Calculated properties

r2SCAN on HSE06 geometries run on wurtzite GaN (space group P63mc), Mn on Ga's site next to Si on Ga's site, charge +1, spin 2, about Cs symmetry, nucleus: Ga with 4 N at 1.94 to 1.98 Å, 3.19 Å from the atom with the most spin (remark: the isotropic part lacks core polarization; in a test radical the isotropic part was over 25% off the all-electron value) finished: ⁶⁹Ga isotropic hyperfine coupling = 15.5 MHz, axial hyperfine coupling constant b of ⁶⁹Ga (with A∥ = a + 2b) = 0.68 MHz